Calculated properties

When nitrogen on the oxygen site (site 4 of 6) in MgZnO2 (P3m1) (16.7% N doping) is calculated with rSCAN, the calculated E_gap (HOMO-LUMO) is 0.000 eV. When the (111) surface of NiSi2 (Fm-3m) (15.7 Å film) is calculated with PBEsol, the density of states within about 0.2 eV of the Fermi energy is 0.328 states/eV per atom. In the lab, SiO2 (amorphous) shows a band gap of 9.3 eV (photoconductivity). When alpha-cristobalite SiO2 (P41212) is calculated with LDA, the calculated largest energy gap near the Fermi level is 6.655 eV and the calculated E_gap (HOMO-LUMO) is 6.655 eV. We ran PBEsol on the LaNiBN (001) surface (P4/nmm) (22.1 Å thick film) and found that its work function is 2.22 eV.